DFT results

gaseous GaMe(hfac), name: (hexafluoroacetylacetonato)(methyl)gallium; ωB97M-V//ωB97X-D3(BJ) (remark: a ground state's spin is unsure); Ga 4p character of the excess-electron orbital in the relaxed anion 34 %; Ga 4s character of the excess-electron orbital in the relaxed anion 28 %; C 2p character of the excess-electron orbital in the relaxed anion 14 %; O 2p character of the excess-electron orbital in the relaxed anion 10 %; added-electron orbital character not attributable to occupied free-atom shells (geometry-optimized anion) 7 %; RMS radius of the excess-electron orbital in the relaxed anion 2.0 Å
β-gallium(III) oxide, Cr at the Ga position (Cr_{Ga}), charge +2, spin 1/2, on the Ga site with 4 O at a mean 1.84 Å, about Cs symmetry, nucleus: Ga with 6 O at 1.90 to 2.14 Å, 3.33 Å from the atom with the most spin; hybrid DFT (HSE06); ⁶⁹Ga quadrupolar coupling constant CQ -11.2 MHz; electric field gradient asymmetry parameter 0.67; ∫(ρ↑ − ρ↓) dV over the atom's Voronoi cell 0.002 electrons; Ns↑ − Ns↓ in the atom's PAW sphere 0.001 electrons; spin-up minus spin-down p occupation in the atom's PAW sphere 0.001 electrons
GaF3(01-12) with an extra GaF3 formula unit, reaction Ga* + 3 F* + HCl(g) → GaF2Cl(g) + HF(g) at the added Ga atom (originally bonded to 6 F), cell area 2.01 nm²; ωB97M-V//r²SCAN+rVV10 (remark: r2SCAN+rVV10 missed its lab check on which materials etch); ΔE_overall per atom removed 2.37 eV
amorphous TiO2 with 4.1 OH per nm², reaction [C6H6N]* + Ru(tmm)(CO)3 → [C6H6N]Ru(tmm)(CO)2* + CO (Ru(tmm)(CO)3 = tricarbonyl(trimethylenemethane)ruthenium) at a full inhibitor layer of aniline (bound by aniline + OH* → C6H6N* + H2O; 2.7 per nm²), less one molecule per cell,, 1.46 nm² cell; rev-vdW-DF2//r²SCAN+rVV10 (remark: not checked against measurements; one patch of a glass that a learned potential made); final-state energy with products adsorbed, relative to reactants at infinite separation 0.46 eV; E(separated products) − E(separated reactants) 0.58 eV
gaseous InH(NMe2)2, name: bis(dimethylamido)hydridoindium; r²SCAN-D4//ωB97X-D3(BJ) (remark: not checked against measurements); vertical IP 6.91 eV; adiabatic ionisation potential (AIP) 6.86 eV; adiabatic electron affinity (EA_a) 0.76 eV; vertical photodetachment energy of the anion 1.60 eV
silicon-I, C at an interstitial site next to Ga at a substitutional site (C_{i}–Ga_{Si}), lowest-energy configuration for each charge state; hybrid DFT (HSE06); formation energy change ΔE_form at the VBM for defect charge -1 and a -1.5% hydrostatic change in cell volume 93 meV; formation energy change ΔE_form at the VBM for defect charge -1 and a +1.5% hydrostatic change in cell volume -95 meV; change in defect formation energy at -2% biaxial strain in the (001) plane, most favorable orientation, charge state -1, Fermi level at the VBM -331 meV; change in defect formation energy at +2% biaxial strain in the (001) plane, most favorable orientation, charge state -1, Fermi level at the VBM -531 meV; formation enthalpy change of the defect in charge state -1 with uniaxial loading along [110] to -1% strain, preferred orientation, Fermi energy at the valence-band edge -187 meV; formation enthalpy change of the defect in charge state -1 with uniaxial loading along [110] to +1% strain, preferred orientation, Fermi energy at the valence-band edge -159 meV
non-crystalline SiO2 with 4.1 surface OH groups per square nanometer, dicarbonyl(cyclopentadienyl)(ethyl)ruthenium adsorbed on a full inhibitor layer of (dimethylamino)trimethylsilane (bound by SiMe3(NMe2) + H* → SiC3H9* + C2H7N; 2.8 per nm²), supercell area of 1.45 nm²; transition-state theory on optB88-vdW//r²SCAN+rVV10 (remark: not checked against measurements; one patch of a glass that a learned potential made; the slab has a lower form; with estimated vibrations); log10 of the molecular desorption rate constant in s⁻¹ at 150 °C 9.3; log10 of the molecular desorption rate constant in s⁻¹ at 250 °C 11.0; log10 of the molecular desorption rate constant in s⁻¹ at 350 °C 12.1
O vacancy near the amorphous HfO2/amorphous SiO2 interface, 1.2 Å into the amorphous HfO2 from interface 1, total charge 0, reaction: the O vacancy + H2 → 2 H on its cations; DFT (r2SCAN) (remark: one path at one site in one model; the H2 is bound to the site; only H's modes are counted; not checked against measurements); ZPE(TS) − ZPE(initial state), H isotope -0.054 eV; change in forward barrier height due to zero-point energy, deuterated -0.038 eV; zero-point energy correction to the reverse barrier for hydrogen -0.066 eV; ΔZPE of the reverse barrier with deuterium -0.047 eV; zero-point energy of the products minus that of the reactants, with hydrogen 0.012 eV; ZPE correction to the reaction energy (D) 0.009 eV
gas-phase reaction between MoO2Cl2 and CH4 yielding the addition product Mo(CH3O)(OH)Cl2; ωB97X-D3(BJ); d(H–C) of the broken bond in the product 4.67 Å; MBO of the broken H–C bond in the product 0.00; H-O distance in the product (new bond) 0.97 Å; Mayer bond order of the product's new hydrogen–oxygen bond 0.94; C-O distance in the product (new bond) 1.42 Å; Mayer bond order of the product's new carbon–oxygen bond 0.86
model native oxide of W: a-WO3, 4.1 OH nm⁻², reaction O-H* + MoCl5 → O-MoCl4* + HCl at a full inhibitor layer of butanethiol (bound by BuSH + OH* → C4H9S* + H2O; 4.1 per nm²), less one molecule per cell,, supercell area of 1.46 nm²; HSE06-D3(BJ)//r²SCAN+rVV10 (remark: not checked against measurements; from a constrained structure, not a true saddle; one patch of a glass that a learned potential made; the constraint may raise the top; the true top may be higher); ETS − E(separated reactants) -0.31 eV; transition-state energy relative to the adsorbed state 1.22 eV; TS energy on the inhibited surface relative to that on the uninhibited surface, each at its best site -0.06 eV
dissociation of adsorbed HCHO into HCO* and H* on Si-terminated Mo3Si(110); harmonic transition-state theory on RPBE//rev-vdW-DF2; log10(kf/s⁻¹) at 200 °C 7.2; log10(kf/s⁻¹) at 300 °C 8.3; log10(kf/s⁻¹) at 400 °C 9.0; log10 kb (s⁻¹ per site, unit coverages) at 300 °C 12.3; log10 of the reactive sticking probability at 300 °C -3.7
surface-bound Mo(NH3)Cl on (001)-oriented, Mo/N-terminated beta-phase Mo2N; r²SCAN+rVV10//rev-vdW-DF2 (remark: the same calculation in rev-vdW-DF2 missed its lab check); formation energy ΔEf with respect to solid molybdenum and gaseous HCl, NH3 and H2 -1.74 eV
w-Al0.67Sc0.33N(0001) capacitor (V(001) electrodes, shorted, V = 0), 8 cation planes thick, ordered alloy with zigzag chains of the rarer cation, bcc V strained to fit the film, single domain; LDA on r²SCAN+rVV10 geometries (remark: the same calculation in r2SCAN+rVV10 missed its lab check; the electrode is strained by up to 5.4%; an interface reacted; a band edge is near the Fermi level in r2SCAN+rVV10, so carriers may spill into the film; includes any change in the interface's bonding); n-type SBH difference between polarization states (away from minus toward the electrode) 0.73 eV
SiH/NiSi(111) with mixed Ni/Si termination; RPBE//rev-vdW-DF2 (remark: the same calculation in rev-vdW-DF2 missed its lab check); formation energy relative to SiH4(g) and H2(g) -0.75 eV
gas-phase reaction Hf(allyl)(NMe2)3 → Hf(NMe2)3 + allyl; ωB97M-V//PBE0-D3(BJ) (remark: not checked against measurements); BDE_298 292.5 kJ mol⁻¹; ΔG_rxn at 298 K and 1 bar 238 kJ mol⁻¹; ΔG_rxn at 500 K and 1 bar 201 kJ mol⁻¹; ΔG_rxn at 700 K and 1 bar 164 kJ mol⁻¹
interstitial O in amorphous In-Ga-Zn oxide (In:Ga:Zn = 10:1:1), at a site where it rests at charge 0 as a peroxide ion, with O bonded to In at 2.28 Å, In at 2.28 Å, and O bonded to Ga at 1.92 Å, In at 2.23 Å, In at 2.60 Å; DD-PBE0 (remark: a learned potential made the glass; not checked against measurements, and a related check on crystals missed; one site in one model; includes a lasting rearrangement of the glass); (0/2−) defect level below the bottom of the conduction band 0.92 eV; (0/2−) defect level above the top of the valence band 1.80 eV